Computed values

r²SCAN gives BiGa2Zn2 in I4/mmm, no. 139 a width of the energy range where the principal components of Re ε differ in sign of 0.00 eV and a mean interband ε″ (800–2500 nm) of 76.